HSE06 predicts that Sr2PrPaBi4 [#10] (remark: 4f levels left out) has a calculated band-gap energy of 0.36 eV.

HSE06 gives BaZnGe [P63/mmc] a calculated band-gap energy of 0.00 eV.